Simulation summary

With r2SCAN+rVV10, we obtain for the (11-2) facet of Sr8BiSb3Se2 (C2) (remark: may be polar) a specific surface energy of 0.68 J m⁻².
With r2SCAN, we obtain for the (001) facet of thallium barium niobium oxide (TlBa2NbO6) (I4/m) a specific surface energy of 1.01 J m⁻².
Calculations on the (112) facet of Cs2PdI2Cl4 (I4/mmm) with r2SCAN+rVV10 yield a specific surface energy of 0.25 J m⁻².
Calculations on the (10-1) facet of copper tantalum oxide (Cu2Ta4O11) (Cc) with r2SCAN+U yield a specific surface energy of 0.75 J m⁻².
With r2SCAN, we obtain for the (110) facet of Sc6O5N (P4/mmm) a specific surface energy of 1.18 J m⁻².
Calculations on the (0001) surface of Ta3C2H (R3m) with r2SCAN yield a specific surface energy of 1.95 J m⁻².
Calculations on the (0001) facet of zinc metagermanate ilmenite with r2SCAN yield a specific surface energy of 0.62 J m⁻².
With r2SCAN, we obtain for the (130) surface of Sc4SbS2 (Cmcm) a specific surface energy of 0.79 J m⁻².
With r2SCAN, we obtain for the (311) surface of CsBaYWO6 (F-43m) (remark: may be polar) a specific surface energy of 1.13 J m⁻².
With r2SCAN, we obtain for the (211) surface of Ge2AsO6 (P42/mnm) a specific surface energy of 0.33 J m⁻².
Calculations on the (310) surface of W3Mo (Pm-3n) with r2SCAN yield a specific surface energy of 3.57 J m⁻².
With r2SCAN, we obtain for the (110) facet of Li2CuBi intermetallic (F-43m) a specific surface energy of 0.47 J m⁻².
Calculations on the (01-11) facet of VMo2 intermetallic (P-3m1) with r2SCAN yield a specific surface energy of 3.02 J m⁻².
Calculations on the (130) facet of Sc3P2S (Immm) with r2SCAN yield a specific surface energy of 0.78 J m⁻².
With r2SCAN, we obtain for the (112) surface of Ta2NbRe2 (I4/mmm) a specific surface energy of 3.46 J m⁻².
With r2SCAN, we obtain for the (3-1-21) facet of manganese iron silicide (Mn3FeSi4) (R3) a specific surface energy of 1.89 J m⁻².